Formula & Case & Method & Remark & Thermochemical threshold E_th(0 K) [eV] \\
\hline
loss of neutral CO on electron ionization of gas-phase Pt(CO) to leave Pt⁺ and 2 free electrons & - & CCSD(T)//ωB97X-D3(BJ) & not checked against measurements; a large triples correction; includes a large, rough spin-orbit shift & 11.73 \\
electron-induced heterolysis AsO2(OH) → AsO2⁺ + OH⁻ in the gas phase & - & PBE0-D3(BJ)//ωB97X-D3(BJ) & not checked against measurements & 12.19 \\
the gas-phase dissociative electron attachment e⁻ + HfMeCl3 → HfCl3⁻ + CH3 & - & B2GP-PLYP-D3(BJ)//ωB97X-D3(BJ) & not checked against measurements & 2.03 \\
gas-phase dissociative ionization e⁻ + GaMe2Cl → GaMeCl⁺ + CH3 + 2 e⁻ & - & CCSD(T)//ωB97X-D3(BJ) & not checked against measurements & 10.23 \\
gas-phase negative ion formation via e⁻ + ScF2 → ScF + F⁻ & - & B2GP-PLYP-D3(BJ)//ωB97X-D3(BJ) & not checked against measurements & 3.15 \\
the gas-phase ion-pair formation e⁻ + ZnMe2(SMe2) → ZnMe(SMe2)⁺ + CH3⁻ + e⁻ & - & PBE0-D3(BJ)//ωB97X-D3(BJ) & not checked against measurements & 8.09 \\
the gas-phase ion-pair formation e⁻ + NH2F → NHF⁺ + H⁻ + e⁻ & - & PBE0-D3(BJ)//ωB97X-D3(BJ) & not checked against measurements; a ground state's spin is unsure & 14.81 \\
gas-phase ion-pair formation e⁻ + MoCl4(PMe3)2 → MoCl4(PMe3)⁻ + PMe3⁺ + e⁻ & - & r2SCAN-D4//ωB97X-D3(BJ) & not checked against measurements & 6.33 \\
gas-phase dissociative electron attachment e⁻ + Et2S2 → CH3CH2SSCH2CH2⁻ (as loosely held pieces) + H & parent molecule: diethyl disulfide & CCSD(T)//ωB97X-D3(BJ) & not checked against measurements & 2.00 \\
electron-capture-induced dissociation of vapor-phase Ge(SiH3) into SiH3 and Ge⁻ & - & PBE0-D3(BJ)//ωB97X-D3(BJ) & not checked against measurements & 1.05 \\
gas-phase dissociative ionization e⁻ + MoCp2Br → MoCp2 + Br⁺ + 2 e⁻ & - & r2SCAN-D4//ωB97X-D3(BJ) & not checked against measurements & 14.84 \\
the gas-phase ion-pair formation e⁻ + Se(SiMe3)2 → Se(SiMe3)⁻ + SiMe3⁺ + e⁻ & - & CCSD(T)//ωB97X-D3(BJ) & not checked against measurements & 7.33 \\
the gas-phase dissociative electron attachment e⁻ + MoO2EtCl → MoO2Cl⁻ + C2H5 & - & r2SCAN-D4//ωB97X-D3(BJ) & not checked against measurements; a ground state's spin is unsure & 0.44 \\
gas-phase electron–RuOF2 collision process yielding the RuOF⁺ fragment ion, a neutral F atom and 2 free electrons & - & PBE0-D3(BJ)//ωB97X-D3(BJ) & not checked against measurements & 13.35 \\
gas-phase EI fragmentation pathway SiH2BrI + e⁻ → SiH2I + Br⁺ + 2e⁻ & - & B2GP-PLYP-D3(BJ)//ωB97X-D3(BJ) & not checked against measurements & 15.48 \\
gas-phase dissociative ionization e⁻ + AlMe2(dmae) → AlMe2⁺ + dmae + 2 e⁻ & dmae: 2-dimethylaminoethoxo & PBE0-D3(BJ)//ωB97X-D3(BJ) & not checked against measurements & 11.72 \\
gas-phase reaction e + (CF3CO)2O → CF3CO⁺ + CF3CO2 + 2e & parent molecule: trifluoroacetic anhydride & r2SCAN-D4//ωB97X-D3(BJ) & - & 12.22 \\
gas-phase negative ion formation via e⁻ + CHF2CHF → CHF2CH + F⁻ & parent molecule: 1,2,2-trifluoroethyl radical & PBE0-D3(BJ)//ωB97X-D3(BJ) & not checked against measurements & 1.93 \\
gas-phase ion-pair formation e⁻ + WEtF5 → WEtF4⁺ + F⁻ + e⁻ & - & ωB97M-V//ωB97X-D3(BJ) & not checked against measurements & 9.13 \\
gas-phase dissociative ionization e⁻ + SeH(OiPr) → SeH + OiPr⁺ (rearranged) + 2 e⁻ & - & CCSD(T)//ωB97X-D3(BJ) & not checked against measurements & 7.93 \\
gas-phase dissociative electron attachment e⁻ + Si(O)Me2 → SiMe2⁻ + O & - & PBE0-D3(BJ)//ωB97X-D3(BJ) & not checked against measurements & 5.93 \\
gas-phase dissociative electron attachment e⁻ + B(vinyl)2 → B(vinyl) + C2H3⁻ & - & r2SCAN-D4//ωB97X-D3(BJ) & not checked against measurements & 4.03 \\
gas-phase electron–CH2BrI collision process yielding the CHBrI⁺ fragment ion, a neutral H atom and 2 free electrons & - & r2SCAN-D4//ωB97X-D3(BJ) & - & 11.82 \\
the gas-phase dissociative electron attachment e⁻ + C2F5COF → CF2CFO + CF3⁻ & parent molecule: pentafluoropropionyl fluoride & B2GP-PLYP-D3(BJ)//ωB97X-D3(BJ) & not checked against measurements & 1.85 \\
the gas-phase dissociative ionization e⁻ + IrCp(py) → Ir(py) + Cp⁺ + 2 e⁻ & py: pyridine & PBE0-D3(BJ)//ωB97X-D3(BJ) & not checked against measurements & 13.32 \\
gas-phase dissociative ionization e⁻ + SiMe2(NHMe) → SiMe(NHMe)⁺ + CH3 + 2 e⁻ & - & CCSD(T)//ωB97X-D3(BJ) & not checked against measurements & 9.76 \\
gas-phase negative ion formation via e⁻ + AsCl2Br → AsClBr + Cl⁻ & - & B2GP-PLYP-D3(BJ)//ωB97X-D3(BJ) & not checked against measurements & -0.43 \\
gas-phase ion-pair formation e⁻ + Te(NHMe)2 → Te(NHMe)⁻ + NHMe⁺ (rearranged) + e⁻ & - & PBE0-D3(BJ)//ωB97X-D3(BJ) & not checked against measurements & 6.54 \\
gas-phase dissociative electron attachment e⁻ + ScCl2(SMe) → ScCl2 + SMe⁻ & - & B2GP-PLYP-D3(BJ)//ωB97X-D3(BJ) & not checked against measurements & 2.16 \\
the gas-phase dissociative ionization e⁻ + Mo(PhEt)(CO)3 → Mo(PhEt)(CO)2 + CO⁺ + 2 e⁻ & PhEt: ethylbenzene & B2GP-PLYP-D3(BJ)//ωB97X-D3(BJ) & not checked against measurements & 16.39 \\
gas-phase negative ion formation via e⁻ + MoCl(OH) → Mo(OH) + Cl⁻ & - & r2SCAN-D4//ωB97X-D3(BJ) & not checked against measurements & 0.66 \\
reaction Ru(CO)4(NH3)(g) + e⁻ → Ru(CO)4⁻(g) + NH3⁺(g) + e⁻ & - & PBE0-D3(BJ)//ωB97X-D3(BJ) & not checked against measurements & 9.00 \\